Mo2S6Zr (Cm, No. 8) by PBE+D3(BJ) => lattice constant a 5.706 Å, unit-cell parameter b 9.890 Å, cell length c 6.125 Å, density ρ 4.805 g cm⁻³, avg. NN distance r_NN 2.421 Å, Zr–neighbour distance averaged over the 6 closest atoms 2.544 Å
AlBN2 (Pm), O substituting for N (4-fold site), 1 in 16 by r²SCAN => lattice constant a 3.121 Å, unit-cell parameter b 2.844 Å, cell length c 4.562 Å, mean dopant-site bond length (CN = 2) 1.676 Å, per-atom volume change ΔV/V_0 1.956 %
Mn3Co3Pt2 (P4mm) by GGA-PBE (remark: not the ground state) => lattice constant a 3.790 Å, cell length c 7.444 Å
GaO3Sc (C2/m, No. 12) by GGA-PBE => lattice constant a 12.96 Å, unit-cell parameter b 3.194 Å, cell length c 6.005 Å, density ρ 4.453 g cm⁻³, avg. NN distance r_NN 1.908 Å, lattice angle β of the conventional cell 102.4 deg